DFT results

| Formula | Space group | Case | Functional | Remark | Sharvin conductance per width G_Sh/W at a Fermi-level offset of -0.2 eV [G₀/nm] | Sharvin conductance per width G_Sh/W at a Fermi-level offset of -0.1 eV [G₀/nm] | Sharvin conductance per width G_Sh/W at a Fermi-level offset of +0.1 eV [G₀/nm] | Sharvin conductance per width G_Sh/W at a Fermi-level offset of +0.2 eV [G₀/nm] |
|---|---|---|---|---|---|---|---|---|
| MoP | P-6m2 | free-standing 0.56 nm thick (10-10) film, 4 atomic layers, unlike faces with the top one P-terminated, 300 K, current along [1-210] | DFT-r2SCAN | not checked against measurements | 4.21 | 3.72 | 3.61 | 3.98 |